Simulation summary

formula; symmetry; case; theory; result
Bi2Te2Se; R-3m; 2D slab, 1 layer; PBE+D3; E_vac − E_CBM 4.5 eV
CsAlSO; Imma; -; PBE; atomic volume 25 Å^3/atom